- BiCdInBr6 [P-31c]: r2SCAN+rVV10 nearest neighbours (Cd–Br) 2.78 Å, nearest neighbours (Bi–Br) 2.87 Å, nearest neighbours (In–Br) 3.22 Å
- Cl$_3$NdTb [C2/m, #12]: r2SCAN+rVV10 shifted to the HSE06 gap (remark: 4f levels left out) calculated onset above band gap 0.10 eV, onset of direct absorption at 10 per μm 1.41 eV, direct absorption at 589 nm 37 per μm, efficiency of an ideal solar cell 0.5 μm thick by direct absorption 29.8 %
- As$_2$STi$_5$ [Pbam, #55]: DFT-r2SCAN mean Bader basin volume (Ti) 11.5 Å³, mean Bader basin volume (As) 23.5 Å³, mean Bader basin volume (S) 20.1 Å³
- HO$_7$P$_2$Tl [P2$_1$/c, #14]: DFT-r2SCAN bulk over shear modulus 2.35, longitudinal sound speed 4.44 km/s, transverse sound speed 2.32 km/s, mean sound speed 2.59 km/s, Debye temperature 329 K, minimum lattice thermal conductivity 0.92 W/(m K)
- CaBi2Sb [P4/mmm]: r2SCAN+rVV10 states at the Fermi level per eV per atom of its element (Ca 3d) 0.21, states at the Fermi level per eV per atom of its element (Bi 6s) 0.033, states at the Fermi level per eV per atom of its element (Bi 6p) 0.41, states at the Fermi level per eV per atom of its element (Sb 5s) 0.041, states at the Fermi level per eV per atom of its element (Sb 5p) 0.44
- Cs$_2$S$_7$Sb$_4$ [P2$_1$/c, #14]: r2SCAN+rVV10 band centre from the valence band top (filled shells, S 3p) -2.08 eV
- Au$_2$NiO$_6$Zn [C2/c, #15]: r2SCAN+U quadrupole coupling size (Ni) 6.57 MHz, highest NQR line (Ni) 3.39 MHz
- Cu$_2$S$_3$Sr$_2$ [C2/m, #12]: DFT-r2SCAN shear modulus 16.5 GPa, Young's modulus 45.5 GPa, Poisson ratio 0.38, density 4.60 g/cm³, hydrostatic bulk modulus 62.0 GPa, universal anisotropy index 51
- Ca$_3$Pt$_4$Y$_3$ [Amm2, #38]: DFT-r2SCAN mean Bader basin volume (Ca) 15.7 Å³, mean Bader basin volume (Y) 17.6 Å³, mean Bader basin volume (Pt) 35.0 Å³
- F$_9$N$_2$Rb$_3$ [P321, #150]: r2SCAN+rVV10 shifted to the HSE06 gap onset of direct absorption at 1 per μm 6.14 eV, calculated onset above band gap 0.12 eV, onset of direct absorption at 10 per μm 6.38 eV, direct absorption at 589 nm 0.00 per μm, efficiency of an ideal solar cell 0.5 μm thick by direct absorption 0.0 %
- Ca$_3$Co$_8$LaP$_8$ [P4/mmm, #123]: DFT-r2SCAN states at the Fermi level per eV per atom of its element (Ca 3d) 0.30, states at the Fermi level per eV per atom of its element (La 5d) 0.79, states at the Fermi level per eV per atom of its element (La 4f) 0.11, states at the Fermi level per eV per atom of its element (Co 3d) 0.65, states at the Fermi level per eV per atom of its element (P 3p) 0.25
- BiMg$_4$NSb [Cmcm, #63]: DFT-r2SCAN electrons per atom (filled shells, Sb 5p) 4.6, band centre from the Fermi level (filled shells, Sb 5p) -2.06 eV, electrons per atom (filled shells, N 2p) 5.0, band centre from the Fermi level (filled shells, N 2p) -3.08 eV
- In$_5$RhYb [P4/mmm, #123]: DFT-r2SCAN states at the Fermi level per eV per atom of its element (Yb 5d) 0.36, states at the Fermi level per eV per atom of its element (Yb 4f) 0.57, states at the Fermi level per eV per atom of its element (Rh 4d) 0.35, states at the Fermi level per eV per atom of its element (In 5s) 0.041, states at the Fermi level per eV per atom of its element (In 5p) 0.22
- RhV$_2$ [C2/m, #12]: DFT-r2SCAN resistivity times mean free path along worst axis 28.5 ×10⁻¹⁶ Ω m²
- InO$_7$SbY$_2$ [Imma, #74]: DFT-r2SCAN distance to the next valence band 0.41 eV
- PS$_4$Se$_3$Y$_8$ [R-3m, #166]: DFT-r2SCAN interband ε2 (3 eV) 2.0, interband ε2 (5 eV) 5.3